{"formula": "α-caesium perrhenate", "case": "(1 0 1) face", "xc": "r2SCAN", "surface energy γ [J/m2]": 0.15}
{"formula": "MgZnGa", "sg": "C2/m", "case": "(3 1 2̄) face", "xc": "r2SCAN", "surface energy γ [J/m2]": 0.78}
{"formula": "Nb₆Co₁₆Ge₇", "sg": "Fm3̄m", "case": "(1 1 0) face", "xc": "r2SCAN", "surface energy γ [J/m2]": 2.12}
{"formula": "NiAs-type zirconium monotelluride", "case": "(202̄1) face", "xc": "r²SCAN+rVV10", "surface energy γ [J/m2]": 1.10}
{"formula": "Cu₁₆Cd₇MnSi₈S₃₂", "sg": "Cm", "case": "(1 1 0) face", "xc": "r2SCAN", "surface energy γ [J/m2]": 0.34}
{"formula": "AgSbSe", "sg": "C2/m", "case": "(100) surface", "xc": "r²SCAN+rVV10", "surface energy γ [J/m2]": 0.28}
{"formula": "Zn16Si16Sb31N", "sg": "C2", "case": "(110) surface", "xc": "r2SCAN", "remark": "may be polar", "surface energy γ [J/m2]": 0.65}
{"formula": "Ca₂ZnSi₂O₇", "sg": "P4̄2₁m", "case": "(1 0 1) face", "xc": "r2SCAN", "surface energy γ [J/m2]": 0.94}
{"formula": "half-Heusler TiNiSb", "case": "(1 1 0) face", "xc": "r2SCAN", "surface energy γ [J/m2]": 1.13}
{"formula": "RbYMnWO₆", "sg": "P2₁", "case": "(0 0 1) face", "xc": "r²SCAN+U", "surface energy γ [J/m2]": 0.43}
{"formula": "La₂Ni₃", "sg": "Cmce", "case": "(1 3 1) face, no spin", "xc": "r2SCAN", "surface energy γ [J/m2]": 0.96}
{"formula": "La₃GaC", "sg": "Pm3̄m", "case": "(1 0 0) face", "xc": "r2SCAN", "surface energy γ [J/m2]": 0.68}
{"formula": "ordered PbTe₀.₅Se₀.₅", "sg": "R3̄m", "case": "(101̄4) face", "xc": "r²SCAN+rVV10", "surface energy γ [J/m2]": 0.36}
{"formula": "Cr₂NbO₈", "sg": "C2/m", "case": "(1 1 0) face", "xc": "r²SCAN+rVV10", "remark": "perhaps lowered by a distortion", "surface energy γ [J/m2]": 0.49}
{"formula": "Sc3SiN2", "sg": "P63/mmc", "case": "(10-11) surface", "xc": "PBEsol", "surface energy γ [J/m2]": 1.70}
{"formula": "HfTa₃Ga₂", "sg": "Fmm2", "case": "(1 3 1) face", "xc": "r2SCAN", "surface energy γ [J/m2]": 2.45}
{"formula": "ZrPd₆Bi", "sg": "P4/mmm", "case": "(0 0 1) face", "xc": "r²SCAN+rVV10", "surface energy γ [J/m2]": 1.36}
{"formula": "BaSnS₃", "sg": "Pnma", "case": "(0 1 1) face", "xc": "r2SCAN", "surface energy γ [J/m2]": 0.40}
{"formula": "LuAl₇Si₁₆O₄₀(O₂)₄", "sg": "P1", "case": "(0 1 0) face", "xc": "r²SCAN+rVV10", "surface energy γ [J/m2]": 0.12}
{"formula": "Zr₂WSi₂", "sg": "P4/mbm", "case": "(2 2 1) face", "xc": "r2SCAN", "surface energy γ [J/m2]": 2.34}
{"formula": "BaScO₃", "sg": "Pm3̄m", "case": "(1 0 0) face", "xc": "r2SCAN", "surface energy γ [J/m2]": 0.92}
{"formula": "Sc3Co4P4", "sg": "Immm", "case": "(001) surface", "xc": "r2SCAN", "surface energy γ [J/m2]": 1.57}
{"formula": "ordered PbHf₀.₅Zr₀.₅O₃", "sg": "R3", "case": "(011̄5) face", "xc": "r2SCAN", "surface energy γ [J/m2]": 1.12}
{"formula": "Ag₃InI₆", "sg": "P2₁", "case": "(0 1 1) face", "xc": "r²SCAN+rVV10", "surface energy γ [J/m2]": 0.18}